DFT results

With DD-PBE0 on HSE06 geometries, we obtain for Rh at an interstitial site in monoclinic HfO₂ (charge 0, spin 1/2, about C1 symmetry, nucleus: Hf with 7 O at 2.04 to 2.35 Å, 2.9 Å from the atom with the most spin) (remark: hardly checked against measurements for such a metal; this charge is never the stable one; the isotropic part lacks core polarization) an A_iso(¹⁷⁷Hf) of -4.33 MHz and a ¹⁷⁷Hf anisotropic hyperfine parameter b (A∥ = a + 2b) of -0.24 MHz.